Al₄GaP₂As₃ (R3m, No. 160) was studied in PBEsol, where its theoretical maximum gap around the Fermi energy equals 1.143 eV and its theoretical electronic gap between occupied and empty levels equals 1.143 eV.